First-principles data

## protactinium tetrachloride, thin film exposing the (001) face, approximately 8 Å thick
r2SCAN results
remark: doubtful
workfunction: 4.99 eV

## Hf2Pt2InSb (I-42d), (110) surface, 8.9 Å film
PBEsol results
workfunction: 4.27 eV

## InSbTe<sub>2</sub> (#166), (10-10)-oriented surface, d<sub>slab</sub> = 3.8 Å
r2SCAN results
workfunction: 4.81 eV

## Zr3Co2PdAl3 (P-62m), (10-10) surface, 18.0 Å film
OFR2 results
workfunction: 3.76 eV

## TaSnS4 (P21/m), sheet, 1 layer
MVS results
workfunction: 5.78 eV

## Au<sub>2</sub>Ca<sub>4</sub>Sr, thin film exposing the (001) face, about 8 Å thick, orientation given in the ordered crystal's axes, with magnesium in place of the outermost calcium
PBEsol results
workfunction: 2.87 eV

## AlNiP, thin film exposing the (110) face, about 12 Å thick, orientation given in the ordered crystal's axes, with thallium in place of the outermost aluminum
PBEsol results
workfunction: 4.11 eV

## Mo<sub>3</sub>W<sub>2</sub>Nb<sub>2</sub> (#12), (001)-oriented surface, d<sub>slab</sub> = 14.1 Å
r2SCAN results
workfunction: 3.80 eV

## PtAg (R-3m), (10-11) surface, 4.8 Å film
MS-PBEl results
workfunction: 4.99 eV

## PtZrGe (#62), (010)-oriented surface, d<sub>slab</sub> = 7.9 Å
rVV10 results
workfunction: 4.56 eV

## RhIr<sub>2</sub>Fe, thin film exposing the (100) face, ~8 Å thick ({110} of the parent tetragonal lattice), outermost Fe replaced by Ru
LDA results
workfunction: 5.36 eV

## InPt<sub>2</sub>Sc, thin film exposing the (110) face, ca. 9 Å thick, outermost indium exchanged for gallium
MS0 results
workfunction: 4.18 eV

## Ni<sub>2</sub>IrSc<sub>4</sub> (#166), (0001)-oriented surface, d<sub>slab</sub> = 7.2 Å
PBEsol results
workfunction: 2.65 eV

## Co<sub>2</sub>BaN<sub>2</sub>, thin film exposing the (101) face, film thickness ~8 Å, plane indexed on the ordered lattice
BEEF-vdW results
workfunction: 3.66 eV

## HfCu2 (P6/mmm), (11-20) surface, 10.6 Å film
r2SCAN results
workfunction: 4.27 eV

## GaCuLaCa (#216), (110)-oriented surface, d<sub>slab</sub> = 7.7 Å
PBEsol results
workfunction: 3.27 eV

## In<sub>4</sub>PdY<sub>5</sub> (#123), (110)-oriented surface, d<sub>slab</sub> = 5.0 Å
HSE06 results
workfunction: 3.26 eV

## PtIrTiMg (#119), (100)-oriented surface, d<sub>slab</sub> = 10.3 Å
r²SCAN+SOC results
workfunction: 4.47 eV

## Ba2CrO3F (P4/nmm), (100) surface, 5.9 Å film
PBEsol results
workfunction: 1.79 eV

## CuNiZr<sub>2</sub> (#11), (010)-oriented surface, d<sub>slab</sub> = 6.2 Å
r²SCAN+rVV10 results
workfunction: 3.86 eV

## GaScMg (#216), (110)-oriented surface, d<sub>slab</sub> = 6.8 Å
LDA results
workfunction: 4.04 eV

## Ag<sub>2</sub>LaMg (#194), (10-10)-oriented surface, d<sub>slab</sub> = 12.5 Å
HSE06 results
workfunction: 3.00 eV

## GaZnSc<sub>2</sub>, thin film exposing the (110) face, ca. 9 Å thick, outermost gallium exchanged for aluminum
HSE06 results
workfunction: 3.91 eV

## TaNb2C3 (P4/nmm), (100) surface, 4.7 Å film
SG4 results
workfunction: 3.96 eV